DFT results

Task: estimate the HSE06 on r2SCAN geometries result for a Zn atom (neighbours O at 1.96, 1.98, 1.98, 2.02 and 2.36 Å; nearest metal Ga at 3.07 Å; 2.06 Å from the defect) at an O vacancy with one H 3.6 Å away (charge 0; as H on metal; the missing O was bonded to 2 Ga and 1 Zn; the metals nearest to the vacant site are Ga at 1.6 Å, Ga at 1.8 Å, Zn at 2.1 Å, Ga at 3.2 Å and Ga at 3.3 Å) in amorphous Ga-Zn oxide (Ga:Zn = 2:1) (remark: not checked against measurements; a learned potential made the glass; the isotropic part lacks core polarization; this form is never the stable one in HSE06).
Answer: zinc-67 isotropic hyperfine constant -4.6 MHz, smallest-magnitude principal value of the ⁶⁷Zn hyperfine tensor -4.2 MHz, principal value of A(⁶⁷Zn) with the second-largest magnitude -4.7 MHz and principal ⁶⁷Zn hyperfine coupling constant of largest magnitude -4.8 MHz

Task: estimate the r²SCAN result for a Zn atom (neighbours O at 1.92, 1.95, 1.99 and 2.12 Å; nearest metal Ga at 2.87 Å; 2.28 Å from the defect) at an O vacancy with one H 2.2 Å away (charge 0; as H on metal; the missing O was bonded to 4 Zn; the metals nearest to the vacant site are Zn at 1.5 Å, Zn at 2.3 Å, Zn at 2.9 Å, Zn at 3.1 Å and Zn at 3.2 Å) in amorphous In-Ga-Zn-O (In:Ga:Zn = 1:1:4) (remark: not checked against measurements; a learned potential made the glass; it may ionize in a larger cell; the isotropic part lacks core polarization; this form is never the stable one in HSE06).
Answer: zinc-67 isotropic hyperfine constant 15.3 MHz, smallest-magnitude principal value of the ⁶⁷Zn hyperfine tensor 13.3 MHz, principal value of A(⁶⁷Zn) with the second-largest magnitude 13.8 MHz and principal ⁶⁷Zn hyperfine coupling constant of largest magnitude 18.8 MHz

Task: estimate the r²SCAN result for a Zn atom (neighbours O at 1.91, 2.01 and 2.06 Å; H at 1.63 Å; nearest metal Zn at 2.78 Å; 1.63 Å from the defect) at an O vacancy holding one H (charge 0; as H on metal; the missing O was bonded to 1 In and 2 Zn; nearest metals Zn at 1.7 Å, Zn at 2.0 Å, In at 2.3 Å, Zn at 3.0 Å and Zn at 3.1 Å) in amorphous In-Ga-Zn-O (In:Ga:Zn = 1:1:2) (remark: not checked against measurements; a learned potential made the glass; the isotropic part lacks core polarization; this form is never the stable one in HSE06).
Answer: zinc-67 isotropic hyperfine constant 15.9 MHz, smallest-magnitude principal value of the ⁶⁷Zn hyperfine tensor 14.9 MHz, principal value of A(⁶⁷Zn) with the second-largest magnitude 15.0 MHz and principal ⁶⁷Zn hyperfine coupling constant of largest magnitude 18.0 MHz

Q: What does HSE06 on r2SCAN geometries give for a Zn atom (neighbours O at 1.90, 1.92 and 2.01 Å; nearest metal In at 2.95 Å; 1.65 Å from the defect) with the most spin in its sphere at an O vacancy with one H 3.5 Å away (charge 0; as H on metal; the missing O was bonded to 1 In, 1 Ga and 2 Zn; the metals nearest to the vacant site are Zn at 1.6 Å, Ga at 2.1 Å, Zn at 2.2 Å, Zn at 2.2 Å and Zn at 3.6 Å) in amorphous InGaZnO4 (remark: not checked against measurements; a learned potential made the glass; the isotropic part lacks core polarization; this form is never the stable one in HSE06)?
A: The zinc-67 isotropic hyperfine constant is 129 MHz, the smallest-magnitude principal value of the ⁶⁷Zn hyperfine tensor is 120 MHz, the principal value of A(⁶⁷Zn) with the second-largest magnitude is 123 MHz and the principal ⁶⁷Zn hyperfine coupling constant of largest magnitude is 145 MHz.

Task: estimate the r²SCAN result for a Zn atom (neighbours O at 1.89, 1.94, 1.97 and 2.22 Å; nearest metal Zn at 2.92 Å; 6.52 Å from the defect) at an O vacancy holding one H (charge 0; as H on metal; the missing O was bonded to 2 Ga and 1 Zn; nearest metals Ga at 1.7 Å, Zn at 2.0 Å, Ga at 2.9 Å, Zn at 3.0 Å and Zn at 3.3 Å) in amorphous Ga-Zn oxide (Ga:Zn = 1:5) (remark: not checked against measurements; a learned potential made the glass; it may ionize in a larger cell; the isotropic part lacks core polarization; this form is never the stable one in HSE06).
Answer: zinc-67 isotropic hyperfine constant 17.8 MHz, smallest-magnitude principal value of the ⁶⁷Zn hyperfine tensor 17.1 MHz, principal value of A(⁶⁷Zn) with the second-largest magnitude 17.6 MHz and principal ⁶⁷Zn hyperfine coupling constant of largest magnitude 18.6 MHz

Task: estimate the LAK on r2SCAN geometries result for a Zn atom (neighbours O at 1.92, 1.99, 2.05 and 2.45 Å; H at 1.72 Å; nearest metal Ga at 2.99 Å; 1.72 Å from the defect) at an O vacancy holding one H (charge 0; as H on metal; the missing O was bonded to 2 In, 1 Ga and 1 Zn; nearest metals In at 2.0 Å, Zn at 2.2 Å, Ga at 2.4 Å, In at 2.9 Å and Ga at 3.5 Å) in amorphous In-Ga-Zn-O (In:Ga:Zn = 2:3:1) (remark: not checked against measurements; a learned potential made the glass; it may ionize in a larger cell; the isotropic part lacks core polarization; this form is never the stable one in HSE06).
Answer: zinc-67 isotropic hyperfine constant 11.2 MHz, smallest-magnitude principal value of the ⁶⁷Zn hyperfine tensor 9.3 MHz, principal value of A(⁶⁷Zn) with the second-largest magnitude 10.2 MHz and principal ⁶⁷Zn hyperfine coupling constant of largest magnitude 14.2 MHz

Task: estimate the r²SCAN result for a Zn atom (neighbours O at 1.94, 1.99 and 2.02 Å; H at 1.58 Å; nearest metal In at 2.95 Å; 1.58 Å from the defect) at an O vacancy holding one H (charge 0; as H on metal; the missing O was bonded to 2 In and 2 Zn; nearest metals In at 1.7 Å, In at 2.1 Å, Zn at 2.5 Å, Zn at 2.7 Å and Zn at 2.9 Å) in amorphous In-Ga-Zn-O (In:Ga:Zn = 5:1:6) (remark: not checked against measurements; a learned potential made the glass; it may ionize in a larger cell; the isotropic part lacks core polarization; this form is never the stable one in HSE06).
Answer: zinc-67 isotropic hyperfine constant 67.9 MHz, smallest-magnitude principal value of the ⁶⁷Zn hyperfine tensor 65.0 MHz, principal value of A(⁶⁷Zn) with the second-largest magnitude 65.2 MHz and principal ⁶⁷Zn hyperfine coupling constant of largest magnitude 73.7 MHz